Computed values

Q: What does B3LYP-D4/C-PCM give for the second intermediate in the aqueous cleavage of the Si-O bond of SiF-O at a corner of the cube Si8O12, whose other corners bear H (a cluster model of SiO2) by HF2⁻ (3 further explicit waters, etchant at 1 mol/L, associative path; at this point: adduct)?
A: The distance between the central Si and the leaving O is 1.827 Å.

Task: estimate the r2SCAN result for Sn_Si at the Si core of the Lomer edge dislocation in SiC in F-43m (Burgers vector 1/2⟨110⟩, line along ⟨110⟩, glide plane (001), core structure: 5/7 ring, one defect per 12.3 Å of line) (remark: this method missed its lab check in Si; the crystal between the cell's cores is strongly sheared).
Answer: binding energy to the dislocation (positive = attractive) at a Fermi level 0.34 eV above the VBM 1.45 eV and binding energy to the dislocation (positive = attractive) at a Fermi level 1.66 eV above the VBM 1.45 eV

Q: What does HSE06 ΔSCF on r2SCAN+rVV10 geometries give for a C atom (bonded to 3 H and C; 2.3 Å above the adsorbate-free surface's top heavy atom; one of 3 alike) of intact adsorbed Hf(NEtMe)4 on pristine bixbyite-type In2O3(111) (θ = 0.56 nm⁻²) (remark: its lab check passed, but had no case like this)?
A: The C 1s BE (vs. E_vac of the adsorbate-free surface, one-point calibration to experiment) is 289.88 eV.

Q: What does r2SCAN+rVV10 give for the band of the bend of OH bonded to Si (mixed with the Si-O stretch of OH bonded to Si; motion of the slab's own bonds; 3 modes per cell) at the reacting site before the step O-HfBr3* + H2O → O-HfBr2(OH)* + HBr (earlier: HfBr4 binds at O-H and loses Br as HBr) on hydroxylated α-cristobalite SiO2(101) (single silanols, 4.9 OH/nm²) (1.6 nm² surface cell) (remark: such values missed their lab check in r2SCAN+rVV10; less sure, as it couples to atoms that were held)?
A: The harmonic vibrational frequency (intensity-weighted average) is 877 cm^-1 and the harmonic band position after H → D exchange is 700 cm^-1.

Q: What does r2SCAN+rVV10 give for the removal of one surface atom as GeBr4(g) on Ge(110), H-capped at every top Ge atom, with Br in place of 8.8 H per nm² (1.36 nm² supercell) (remark: not checked against measurements; a rebuilt layer, which a real surface needn't reach; an upper bound)?
A: The energy cost of removal at the easiest site found, with any ligands abstracted from the surface is 3.63 eV.

Task: estimate the RPBE//r2SCAN+rVV10 result for initially bare α-Al2O3(1-102), after adsorbing 8.2 HBr per nm² (1.22 nm² cell) (remark: a rebuilt layer, which a real surface needn't reach).
Answer: vacuum level offset between the modified and unmodified surfaces (modified minus unmodified), referenced to the bulk-like region of the slab 2.80 eV

Q: What does r2SCAN give for an O atom (bonded to 3 In; 2.89 Å from the defect) at an O vacancy (charge +2; the missing O was bonded to 3 In and 1 Ga; nearest metals In at 2.4 Å, In at 2.5 Å, Ga at 2.7 Å, In at 2.7 Å and Ga at 3.2 Å) in a-In-Ga-O (cation ratio In:Ga = 1:1) (remark: such values missed their lab check; a learned potential made the glass; the structure isn't a minimum in HSE06)?
A: The C_Q (e²qQ/h) of ¹⁷O is 5.26 MHz and the quadrupolar asymmetry parameter η_Q is 0.45.

Q: What does r2SCAN+rVV10//rev-vdW-DF2 give for H2O on Si-terminated tetragonal WSi2(112) in the presence of preadsorbed oxygen (14.5 × 10¹⁴ atoms/cm²) (supercell area of 1.24 nm²) (remark: the same calculation in rev-vdW-DF2 missed its lab check on clean surfaces; the surface itself rearranges; the layer rearranges into a higher form than its reference, and a lower one may exist; the layer has a lower arrangement that the search missed; may include a further rebuilding of the surface)?
A: The E_ads (negative if bound) is -1.32 eV and the weakening of adsorption relative to the clean surface (positive if weaker) is -0.74 eV.

Q: What does rev-vdW-DF2 give for an isolated In adatom on θ-TaN (0001) whose next N sites are all taken by NH (remark: the same calculation in r2SCAN+rVV10 missed its lab check on metal adatoms; an idealized termination)?
A: The adatom adsorption energy, E_ads = E(slab+atom) − E(slab) − E(atom) is -1.882 eV.

Q: What does rev-vdW-DF2 give for subsurface interstitial S under the Sc-terminated ScSi(010) surface (axes c < a < b, 1.7 S atoms/nm², most stable site 2.15 to 4.3 Å deep) (remark: metastable, as a structure with a displaced host atom lies over 1 eV lower)?
A: The S vibrational frequency (lowest of three modes, frozen lattice) is 286 cm^-1, the middle of the three vibrational frequencies of S (host atoms fixed) is 311 cm^-1 and the wavenumber ν̃ of the highest of three localised sulfur vibrations in a static lattice is 381 cm^-1.

Task: estimate the r2SCAN result for a Zn atom (bonded to 4 O; 2.82 Å from the defect) at interstitial H (charge +1; as a hydroxyl; nearest metals Zn at 2.4 Å, Zn at 2.4 Å, Zn at 2.5 Å, Zn at 2.8 Å and Zn at 2.8 Å) in amorphous In-Zn oxide (In:Zn = 1:5) (remark: such values missed their lab check; a learned potential made the glass).
Answer: C_Q(⁶⁷Zn) -16.4 MHz and quadrupolar asymmetry parameter η_Q 0.70

Q: What does ωB97X-D3(BJ) give for the reactant complex of the gas-phase ligand exchange MoF5 + SiH2Cl2 → MoHF4 + SiHCl2F (doublet)?
A: The entropy relative to the separated reactants at 298 K and 1 bar is -157.9 J/(mol K), the Mo···Cl separation in the additional bonding contact between the reactants is 2.65 Å, the Mayer bond order of the additional Mo–Cl bond between the two reactants is 0.43, the Σq_Hirshfeld (atoms of reactant 1) is -0.17 e and the spin density summed over the first reactant's atoms is 0.99.